First-principles data

Calculations on PtNi3GeSi3 [Pm] (+3% uniaxial strain along [001], other dimensions held) with GGA-PBE yield a density of states within about 0.2 eV of the Fermi level of 0.370 states/eV per atom, an energy relative to the unstrained cell of 7.591 meV/atom and a uniaxial stress, positive in tension of 5.712 GPa.
Calculations on AgCuAl$_4$ [P4/mmm] with rSCAN yield a density of states within about 0.2 eV of the Fermi level of 0.306 states/eV per atom.